r2SCAN meta-GGA run on As2BaCuMn (space group P4/nmm) finished: magnetic moment = 0.0 μB per atom
HSE06 hybrid DFT run on Li7NbP4 (space group P-43m) finished: atomic volume = 17 A^3/atom
r2SCAN+rVV10 run on Pd3SnP16F48 (space group R3m) finished: calculated bandgap energy = 1.2 eV
r2SCAN meta-GGA run on MoO6Sr3(21-34) slab (space group R-3) finished: surface energy = 0.8 J m⁻²
r2SCAN+rVV10 run on ordered MgTe0.75S0.25(101) slab (space group Pmm2) finished: surface energy = 0.6 J m⁻²
HSE06 hybrid DFT run on B4O12SnSr2Zr (space group R-3) finished: atomic volume = 12 A^3/atom
HSE06, of the electrons alone, at long wavelengths run on FO3PSr (space group P21/c) finished: birefringence = 0.047, refractive index n = 1.553
HSE06 hybrid DFT run on hexagonal Ge2Sb2Te5 (space group P-3m1) finished: calculated minimum direct energy gap = 0.31 eV; vs measured: optical gap = 0.5 eV (hexagonal)
r2SCAN meta-GGA run on BiSe2Y3 (space group C2/m) finished: magnetic moment = 0.0 μB per atom
r2SCAN meta-GGA run on GaNTa3 (space group Cmcm) finished: calculated bandgap energy = 0.0 eV
r2SCAN meta-GGA run on Al3Hf2Zn (space group R-3m) (remark: 54% if the elements aren't told apart) finished: surface area fraction of the dominant form on the equilibrium crystal shape = 26 %
r2SCAN meta-GGA run on LiO8ScW2 (space group C2/c) finished: ρ_calc = 6.69 g cm⁻³, energy relative to competing phases = -32 meV per atom, E_coh per atom = 6.39 eV/atom